DFT results

When a surface Ir atom (bonded to 9 Ir, and to B of the adsorbate; 0.1 Å above the adsorbate-free surface's top heavy atom) beside reacted BMe3 (split into C2H6B (on Ir) and CH3 (on Ir)) on bare Ir(111) (coverage 0.98 per nm²) is calculated with r2SCAN ΔSCF on r2SCAN+rVV10 geometries (remark: its lab check passed, but had no case like this; other products may be lower), the Ir 4f7/2 core-level binding energy (CLBE, Fermi-level reference, aligned to one measured peak) is 60.37 eV, the ΔBE(Ir 4f7/2) vs. the substrate peak is -0.44 eV, the ΔBE_initial(Ir 4f7/2) vs. substrate peak is -0.53 eV and the final-state contribution to the Ir 4f7/2 core-level shift relative to the substrate peak is 0.09 eV.
When gaseous Mo(CO)3⁺ (doublet, cation of: tricarbonylmolybdenum) is calculated with ωB97M-V//ωB97X-D3(BJ), the relative electronic energy of the quartet state (doublet = 0) is 0.16 eV.
We ran r2SCAN-D4//ωB97X-D3(BJ) on the gas-phase dissociative ionization e⁻ + GeMeCl2 → GeCl2 + CH3⁺ + 2 e⁻ (remark: not checked against measurements) and found that its thermochemical reaction threshold ΔE(0 K) is 11.39 eV.
When the reaction Ti(N(CH3)2)Cl2* → Ti(N(CH3)2)Cl* + Cl* on N/Ti-terminated TiN(100) is calculated with optB88-vdW//rev-vdW-DF2 (remark: this method puts whole depositions too far uphill), the reaction energy for separately adsorbed reactants and products is 0.69 eV.
We ran r2SCAN + transition-state theory on oxygen vacancy (V_O) in low-density amorphous InGaZnO₄ (ρ = 4.75 g/cm³) (168-atom sample no. 5) (remark: a learned potential made the glass; not checked against measurements; corrected for the glass's own relaxation) and found that its log10 D_eff [cm²/s] (T = 100 °C, E_F = CBM, trapping at q = 0) is -19.6, its log10 D_eff [cm²/s] (T = 200 °C, E_F = CBM, trapping at q = 0) is -15.6, its log10 D_eff [cm²/s] (T = 300 °C, E_F = CBM, trapping at q = 0) is -13.1 and its log10 D_eff [cm²/s] (T = 400 °C, E_F = CBM, trapping at q = 0) is -11.3.
We ran HSE06+D3(BJ)//r2SCAN+rVV10 on a single Mo adatom on α-cristobalite SiO2(101) with 4.9 F per nm² (unreacted with the surface) (remark: the same calculation in r2SCAN+rVV10 missed its lab check; rests on an intact structure that is metastable against reacting with the surface) and found that its E_bind vs. free atom (> 0 if bound) is 0.33 eV.
We ran r2SCAN+rVV10 on the etch step H(g) → H (on the site's own Si), with the surface's Ge-Si parted (the first reaction of H• near the Si-Si dimer bond of (*Ge)2(*SiH)SiH; Ge in place of two of the site's Si neighbours) on Si(100) 2×1 with both atoms of every dimer bearing one H (1.18 nm² cell) (remark: not checked against measurements) and found that its energy of the product relative to the separated reactants is -1.16 eV.
When the gas-phase reaction PtCl2(CO)2 → PtCl(CO)2 + Cl is calculated with ωB97M-V//PBE0-D3(BJ) (remark: not checked against measurements), the enthalpy of reaction at 298 K is 324.9 kJ/mol.
When AlCl₄ surface species on a RuAl(100) slab with aluminum termination is calculated with rev-vdW-DF2 (remark: this method missed its lab check), the energy of formation from Al(s), HCl(g) and H₂(g) is -7.52 eV.
When wurtzite AlN co-doped with Zn on 8.33% of cation sites and O on 8.33% of anion sites (stress-free, one quasi-random Al44Zn4N44O4 cell) is calculated with DFT (LDA), the piezoelectrically stiffened longitudinal sound velocity along the c axis is 10.43 km/s.
We ran DFT-r2SCAN on Co on Ge's site at the 90° Shockley partial in Ge (Fd-3m) (Burgers vector 1/6⟨112⟩, line along ⟨110⟩, glide plane (111), core structure: glide set, with the double-period reconstruction, one defect per 16.1 Å of line) (remark: not checked against measurements) and found that its bulk defect level (0/-1) above E_v is 0.12 eV and its bulk defect level (-1/-2) above E_v is 0.24 eV.
We ran a collision-limit estimate on r2SCAN-D4//PBE0-D3(BJ) on the gas-phase reaction RhCl2 → RhCl + Cl (remark: not checked against measurements; spin-orbit coupling is treated only roughly) and found that its upper-bound log10 k(p→∞) at 200 °C, with k in s⁻¹ is -21.0, its upper-bound log10 k(p→∞) at 300 °C, with k in s⁻¹ is -14.5 and its upper-bound log10 k(p→∞) at 400 °C, with k in s⁻¹ is -9.8.